Simulation summary

Compound	Symmetry	Theory	Lowest ω_opt(Γ) (< 0 if imaginary) [cm-1]
WHfZr4N6	C2/m	PET-OMat-S (machine-learned potential)	85.93
Mo3NbCN3	P3m1	SevenNet-0 (machine-learned potential)	75.55